Q: What does DFT (PBEsol) give for AgAl₂Au₂Sr (space group P-3m1) (remark: without LO-TO splitting)?
A: The top zone-centre optical mode is 277 1/cm.

Task: estimate the PET-OMat-S (machine-learned potential) result for Br₄ITl₅ (space group C2/m) (remark: without LO-TO splitting).
Answer: top zone-centre optical mode 84 1/cm

Task: estimate the PET-MAD-S 1.6 (machine-learned potential) result for ClF₂GeRb (space group P2₁/m) (remark: without LO-TO splitting).
Answer: top zone-centre optical mode 551 1/cm

Q: What does MACE-MPA-0 (machine-learned potential) give for AlPd₄Sc₅ (space group P4/mmm) (remark: without LO-TO splitting)?
A: The top zone-centre optical mode is 248 1/cm.

Q: What does MACE-MPA-0 (machine-learned potential) give for Co5Pt6Ni (space group Immm) (remark: without LO-TO splitting)?
A: The top zone-centre optical mode is 223 1/cm.

Task: estimate the PET-MAD-S 1.6 (machine-learned potential) result for AuCuRh₂Sc₄ (space group R-3m) (remark: without LO-TO splitting).
Answer: top zone-centre optical mode 254 1/cm

Q: What does PET-OMat-S (machine-learned potential) give for Mn₂SbTi (space group Fm-3m) (remark: without LO-TO splitting)?
A: The top zone-centre optical mode is 240 1/cm.

Q: What does PET-OMat-S (machine-learned potential) give for MnRh₃Sc₂ (space group P-3m1) (remark: without LO-TO splitting)?
A: The top zone-centre optical mode is 251 1/cm.